Simulation summary

According to r2SCAN shifted to the HSE06 gap, Ba2SrZr2O7 (space group I4/mmm) has an onset of direct absorption at 1 per μm of 5.25 eV, a computed onset above band gap of 0.47 eV, an onset of direct absorption at 10 per μm of 5.73 eV, a direct absorption at 589 nm of 0.00 per μm and an efficiency of an ideal solar cell 0.5 μm thick by direct absorption of 0.0 %.
At the r2SCAN shifted to the HSE06 gap level, trigonal KNa2RhH6 (space group P-3m1) shows an onset of direct absorption at 1 per μm of 4.04 eV, a computed onset above band gap of 0.16 eV, an onset of direct absorption at 10 per μm of 5.00 eV, a direct absorption at 589 nm of 0.00 per μm and an efficiency of an ideal solar cell 0.5 μm thick by direct absorption of 0.0 %.
According to r2SCAN+rVV10 shifted to the HSE06 gap, monoclinic Rb2BiHBr6 (space group Cm) has an onset of direct absorption at 1 per μm of 4.06 eV, a computed onset above band gap of 0.16 eV, an onset of direct absorption at 10 per μm of 4.12 eV, a direct absorption at 589 nm of 0.00 per μm and an efficiency of an ideal solar cell 0.5 μm thick by direct absorption of 0.0 %.
According to r2SCAN shifted to the HSE06 gap, monoclinic Na2LiAlF6 (space group P21/c) has an onset of direct absorption at 1 per μm of 10.19 eV, a computed onset above band gap of 0.26 eV, an onset of direct absorption at 10 per μm of 10.49 eV, a direct absorption at 589 nm of 0.00 per μm and an efficiency of an ideal solar cell 0.5 μm thick by direct absorption of 0.0 %.
At the r2SCAN shifted to the HSE06 gap level, monoclinic RbKNaH3 (space group P21/m) shows an onset of direct absorption at 1 per μm of 4.32 eV, a computed onset above band gap of 0.22 eV, an onset of direct absorption at 10 per μm of 4.78 eV, a direct absorption at 589 nm of 0.00 per μm and an efficiency of an ideal solar cell 0.5 μm thick by direct absorption of 0.0 %.
According to r2SCAN+rVV10 shifted to the HSE06 gap, rhombohedral Cs4Pm3TmS8 (space group R-3m) (remark: 4f levels left out) has an onset of direct absorption at 1 per μm of 3.39 eV, a computed onset above band gap of 0.43 eV, an onset of direct absorption at 10 per μm of 3.60 eV, a direct absorption at 589 nm of 0.00 per μm and an efficiency of an ideal solar cell 0.5 μm thick by direct absorption of 1.7 %.
At the r2SCAN shifted to the HSE06 gap + SOC level, monoclinic Pb2CdO2I2 (space group C2/m) shows an onset of direct absorption at 1 per μm of 3.01 eV, a computed onset above band gap of 0.24 eV, an onset of direct absorption at 10 per μm of 3.45 eV, a direct absorption at 589 nm of 0.00 per μm and an efficiency of an ideal solar cell 0.5 μm thick by direct absorption of 4.2 %.
At the r2SCAN shifted to the HSE06 gap level, Rb2(AsF6)Br (space group C2/m) shows an onset of direct absorption at 1 per μm of 4.49 eV, a computed onset above band gap of 0.13 eV, an onset of direct absorption at 10 per μm of 7.01 eV, a direct absorption at 589 nm of 0.00 per μm and an efficiency of an ideal solar cell 0.5 μm thick by direct absorption of 0.0 %.
According to r2SCAN shifted to the HSE06 gap, orthorhombic perovskite CdHfO3 has an onset of direct absorption at 1 per μm of 4.25 eV, a computed onset above band gap of 0.20 eV, an onset of direct absorption at 10 per μm of 5.09 eV, a direct absorption at 589 nm of 0.00 per μm and an efficiency of an ideal solar cell 0.5 μm thick by direct absorption of 0.0 %.
At the r2SCAN+rVV10 shifted to the HSE06 gap level, triclinic C9H10NO12Tb (space group P-1) (remark: 4f levels left out) shows an onset of direct absorption at 1 per μm of 5.01 eV, a computed onset above band gap of 0.39 eV, an onset of direct absorption at 10 per μm of 5.05 eV, a direct absorption at 589 nm of 0.00 per μm and an efficiency of an ideal solar cell 0.5 μm thick by direct absorption of 0.0 %.
According to r2SCAN shifted to the HSE06 gap, monoclinic Tl2Ag2CdF6 (space group C2/m) has an onset of direct absorption at 1 per μm of 3.93 eV, a computed onset above band gap of 0.15 eV, an onset of direct absorption at 10 per μm of 4.33 eV, a direct absorption at 589 nm of 0.00 per μm and an efficiency of an ideal solar cell 0.5 μm thick by direct absorption of 0.1 %.
At the r2SCAN+rVV10 shifted to the HSE06 gap level, monoclinic RhIrCl6 (space group C2) shows an onset of direct absorption at 1 per μm of 2.87 eV, a computed onset above band gap of 0.12 eV, an onset of direct absorption at 10 per μm of 3.02 eV, a direct absorption at 589 nm of 0.00 per μm and an efficiency of an ideal solar cell 0.5 μm thick by direct absorption of 5.9 %.
At the r2SCAN shifted to the HSE06 gap level, monoclinic Bi3ScCr2O12 (space group C2/c) shows an onset of direct absorption at 1 per μm of 3.02 eV, a computed onset above band gap of 0.12 eV, an onset of direct absorption at 10 per μm of 3.10 eV, a direct absorption at 589 nm of 0.00 per μm and an efficiency of an ideal solar cell 0.5 μm thick by direct absorption of 4.2 %.
According to r2SCAN+rVV10 shifted to the HSE06 gap, rhombohedral Na2ICl (space group R-3m) has an onset of direct absorption at 1 per μm of 4.56 eV, a computed onset above band gap of 0.30 eV, an onset of direct absorption at 10 per μm of 6.43 eV, a direct absorption at 589 nm of 0.00 per μm and an efficiency of an ideal solar cell 0.5 μm thick by direct absorption of 0.0 %.
According to r2SCAN+rVV10 shifted to the HSE06 gap, CH3EuO7S (space group P43) has an onset of direct absorption at 1 per μm of 2.84 eV, a computed onset above band gap of 0.01 eV, an onset of direct absorption at 10 per μm of 2.85 eV, a direct absorption at 589 nm of 0.00 per μm and an efficiency of an ideal solar cell 0.5 μm thick by direct absorption of 6.5 %.
According to r2SCAN+rVV10 shifted to the HSE06 gap, TaO2Br (space group Cmcm) has an onset of direct absorption at 1 per μm of 3.21 eV, a computed onset above band gap of 0.41 eV, an onset of direct absorption at 10 per μm of 3.38 eV, a direct absorption at 589 nm of 0.00 per μm and an efficiency of an ideal solar cell 0.5 μm thick by direct absorption of 3.0 %.
According to r2SCAN shifted to the HSE06 gap, rhombohedral Tl2AgAl3F12 (space group R-3m) has an onset of direct absorption at 1 per μm of 6.33 eV, a computed onset above band gap of 0.69 eV, an onset of direct absorption at 10 per μm of 7.34 eV, a direct absorption at 589 nm of 0.00 per μm and an efficiency of an ideal solar cell 0.5 μm thick by direct absorption of 0.0 %.
At the r2SCAN+rVV10 shifted to the HSE06 gap level, As2S5 (space group Fdd2) shows an onset of direct absorption at 1 per μm of 3.11 eV, a computed onset above band gap of 0.12 eV, an onset of direct absorption at 10 per μm of 3.58 eV, a direct absorption at 589 nm of 0.00 per μm and an efficiency of an ideal solar cell 0.5 μm thick by direct absorption of 3.2 %.
According to r2SCAN shifted to the HSE06 gap, Rb3LuF6 (space group C2/m) has an onset of direct absorption at 1 per μm of 8.24 eV, a computed onset above band gap of 0.21 eV, an onset of direct absorption at 10 per μm of 10.34 eV, a direct absorption at 589 nm of 0.00 per μm and an efficiency of an ideal solar cell 0.5 μm thick by direct absorption of 0.0 %.
At the r2SCAN shifted to the HSE06 gap level, BaNbO(IO3)5 (space group Cc) shows an onset of direct absorption at 1 per μm of 4.30 eV, a computed onset above band gap of 0.03 eV, an onset of direct absorption at 10 per μm of 4.62 eV, a direct absorption at 589 nm of 0.00 per μm and an efficiency of an ideal solar cell 0.5 μm thick by direct absorption of 0.0 %.
At the r2SCAN+rVV10 shifted to the HSE06 gap level, triclinic C8H13NO3 (space group P-1) shows an onset of direct absorption at 1 per μm of 5.71 eV, a computed onset above band gap of 0.18 eV, an onset of direct absorption at 10 per μm of 5.91 eV, a direct absorption at 589 nm of 0.00 per μm and an efficiency of an ideal solar cell 0.5 μm thick by direct absorption of 0.0 %.
According to r2SCAN+rVV10 shifted to the HSE06 gap, Cs6Au2BrCl3 (space group C2/m) has an onset of direct absorption at 1 per μm of 3.95 eV, a computed onset above band gap of 0.21 eV, an onset of direct absorption at 10 per μm of 3.99 eV, a direct absorption at 589 nm of 0.00 per μm and an efficiency of an ideal solar cell 0.5 μm thick by direct absorption of 0.1 %.
According to r2SCAN+rVV10 shifted to the HSE06 gap, trigonal Cs3KCd2Br8 (space group P-3m1) has an onset of direct absorption at 1 per μm of 4.69 eV, a computed onset above band gap of 0.02 eV, an onset of direct absorption at 10 per μm of 5.36 eV, a direct absorption at 589 nm of 0.00 per μm and an efficiency of an ideal solar cell 0.5 μm thick by direct absorption of 0.0 %.
At the r2SCAN+U shifted to the HSE06 gap level, trigonal Rb3HgNi2F9 (space group P-3m1) shows an onset of direct absorption at 1 per μm of 4.75 eV, a computed onset above band gap of 0.23 eV, an onset of direct absorption at 10 per μm of 5.25 eV, a direct absorption at 589 nm of 0.00 per μm and an efficiency of an ideal solar cell 0.5 μm thick by direct absorption of 0.0 %.
At the r2SCAN shifted to the HSE06 gap level, monoclinic Ca2LaSbO6 (space group Pc) shows an onset of direct absorption at 1 per μm of 6.11 eV, a computed onset above band gap of 0.37 eV, an onset of direct absorption at 10 per μm of 6.35 eV, a direct absorption at 589 nm of 0.00 per μm and an efficiency of an ideal solar cell 0.5 μm thick by direct absorption of 0.0 %.
According to r2SCAN+rVV10 shifted to the HSE06 gap, orthorhombic C4H6N2O (space group Fdd2) has an onset of direct absorption at 1 per μm of 5.10 eV, a computed onset above band gap of 0.01 eV, an onset of direct absorption at 10 per μm of 5.29 eV, a direct absorption at 589 nm of 0.00 per μm and an efficiency of an ideal solar cell 0.5 μm thick by direct absorption of 0.0 %.
According to r2SCAN+rVV10 shifted to the HSE06 gap, triclinic C13H14BN3O (space group P1) has an onset of direct absorption at 1 per μm of 5.77 eV, a computed onset above band gap of 0.06 eV, an onset of direct absorption at 10 per μm of 5.80 eV, a direct absorption at 589 nm of 0.00 per μm and an efficiency of an ideal solar cell 0.5 μm thick by direct absorption of 0.0 %.
According to r2SCAN shifted to the HSE06 gap, rhombohedral InAl(BO3)2 (space group R-3) has an onset of direct absorption at 1 per μm of 6.08 eV, a computed onset above band gap of 0.08 eV, an onset of direct absorption at 10 per μm of 7.30 eV, a direct absorption at 589 nm of 0.00 per μm and an efficiency of an ideal solar cell 0.5 μm thick by direct absorption of 0.0 %.
At the r2SCAN+rVV10 shifted to the HSE06 gap level, C18H42N4O4 (space group P-1) shows an onset of direct absorption at 1 per μm of 7.16 eV, a computed onset above band gap of 0.02 eV, an onset of direct absorption at 10 per μm of 7.41 eV, a direct absorption at 589 nm of 0.00 per μm and an efficiency of an ideal solar cell 0.5 μm thick by direct absorption of 0.0 %.
At the r2SCAN shifted to the HSE06 gap level, monoclinic NaSnVO5 (space group C2/c) shows an onset of direct absorption at 1 per μm of 4.42 eV, a computed onset above band gap of 0.60 eV, an onset of direct absorption at 10 per μm of 4.80 eV, a direct absorption at 589 nm of 0.00 per μm and an efficiency of an ideal solar cell 0.5 μm thick by direct absorption of 0.0 %.
At the r2SCAN+U shifted to the HSE06 gap level, orthorhombic SnVF5 (space group Immm) shows an onset of direct absorption at 1 per μm of 4.73 eV, a computed onset above band gap of 1.32 eV, an onset of direct absorption at 10 per μm of 5.80 eV, a direct absorption at 589 nm of 0.00 per μm and an efficiency of an ideal solar cell 0.5 μm thick by direct absorption of 0.2 %.
At the r2SCAN+U+rVV10 shifted to the HSE06 gap level, triclinic CoRe2O8·4H2O (space group P-1) shows an onset of direct absorption at 1 per μm of 4.06 eV, a computed onset above band gap of 0.12 eV, an onset of direct absorption at 10 per μm of 4.79 eV, a direct absorption at 589 nm of 0.00 per μm and an efficiency of an ideal solar cell 0.5 μm thick by direct absorption of 0.0 %.